Simulation summary

| crystal | space group | case | method | remark | result |
|---|---|---|---|---|---|
| AlGaIn4N6 | P3m1 | - | GFN1-xTB (tight binding) | - | lowest optical phonon at the zone centre (negative if imaginary) 35.55 cm⁻¹ |
| Lu2Ni3Ru | R-3m | - | HSE06 hybrid DFT | - | elastic constant C33 195.1 GPa; elastic constant C44 38.99 GPa; Poisson's ratio (Hill average) 0.370; longitudinal speed of sound in a polycrystal 4.183 km/s; transverse speed of sound in a polycrystal 1.903 km/s; elastic Debye temperature 258.1 K |
| RbLiCdTe2 | I-4m2 | - | r2SCAN meta-GGA | - | mean lattice thermal conductivity at 300 K 0.876 W/(m K); lattice thermal conductivity across the c axis at 300 K 1.075 W/(m K); lattice thermal conductivity along the c axis at 300 K 0.479 W/(m K); mean lattice thermal conductivity at 300 K with a single isotope of each element 0.889 W/(m K) |
| SiTiZn2 | P4/mmm | - | DFT (PBEsol) | - | energy of formation -0.37 eV/atom |
| NiAlH6 | R-3 | - | HSE06 hybrid DFT | - | density of states within about 0.2 eV of the Fermi level 0.128 states/eV per atom |
| O3Sr2Zn | Immm | - | DFT-LDA | - | volume 14.2 Å³/atom |
| CaGaTi | P4/nmm | - | PET-MAD-S 1.6 (machine-learned potential) | - | shear modulus (Hill average) 36.31 GPa; Young's modulus (Hill average) 91.51 GPa; elastic constant C11 121.5 GPa; elastic constant C12 21.63 GPa; elastic constant C13 48.66 GPa; elastic constant C33 91.73 GPa |
| AuBaSn | P-6m2 | - | MS2 | - | density of states within about 0.2 eV of the Fermi level 0.642 states/eV per atom; mean Fermi velocity 4.545 10⁵ m/s |
| Ir2LaZr2 | I4/mmm | on the lattice of LaTa2Ir2 | DFT (PBEsol) | - | density of states within about 0.2 eV of the Fermi level 0.654 states/eV per atom; Drude plasma energy (mean over directions) 3.883 eV; Drude plasma energy (in the basal plane) 4.143 eV; Drude plasma energy (along c) 3.304 eV; resistivity times mean free path, ρλ (mean over directions) 15.15 10⁻¹⁶ Ω m²; resistivity times mean free path, ρλ (in the basal plane) 13.83 10⁻¹⁶ Ω m² |
| MoPt2 | Immm | +1.6% biaxial strain in the (100) plane, other dimensions held | HISS | - | computed band gap 0.00 eV |
| As5BGa4 | I-4 | - | r2SCAN meta-GGA | - | energy of formation -0.33 eV/atom |
| Br4InNaTl2 | P2/m | - | DFT (PBEsol) | without LO-TO splitting | top optical phonon 118 cm-1 |